* (101) face of α-cristobalite SiO2 carrying 4.9 NH2 per nm², etch step (*O)2SiF2 + HF(g) + H2O(g) → (*O)SiF3 + *OH + H2O(g) (HF breaking the Si-O back bond, with H2O as the proton's relay; once the site has reacted with 1 HF), supercell cross-section 1.63 nm²: r2SCAN+rVV10 (remark: the surface is metastable, as it has a lower form) ZPE correction to E_a (adsorbed state → TS) -0.04 eV, ΔZPE (separated reactants → TS) 0.15 eV, ΔZPE for co-adsorption of both molecules prior to reaction 0.18 eV, ΔZPE of reaction (isolated reactants to isolated products) 0.11 eV
* otherwise H-saturated Si(110), reaction SiH3Cl(g) → SiH2Cl* + H* (dissociative adsorption) at two top atoms that face each other across a trough (bare Si and bare Si), periodic surface cell, 1.25 nm²: r2SCAN+rVV10 zero-point vibrational energy (ZPVE) correction to the barrier height, measured from the adsorbed state -0.06 eV, ZPE(TS) − ZPE(separated reactants) -0.05 eV, ZPE(adsorbed state before reaction) − ZPE(separated reactants) 0.01 eV, zero-point energy correction to the reaction energy from the separated reactants to the product 0.05 eV